Task: estimate the MACE-MPA-0 (machine-learned potential) result for Li2Mg4CoAu (space group R-3m) (remark: without LO-TO splitting).
Answer: highest Γ-point phonon frequency 352 cm⁻¹

Q: What does DFT-PBEsol give for ordered AlAs0.5P0.5 (space group R3m) (remark: without LO-TO splitting)?
A: The highest Γ-point phonon frequency is 439 cm⁻¹.

Q: What does MEAM (force field) give for MnFe2Ni9 (space group Cmmm) (remark: without LO-TO splitting)?
A: The highest Γ-point phonon frequency is 306 cm⁻¹.

Q: What does PET-OMat-S (machine-learned potential) give for HfB2 (space group P6/mmm) (on the lattice of NbB2) (remark: without LO-TO splitting)?
A: The highest Γ-point phonon frequency is 818 cm⁻¹.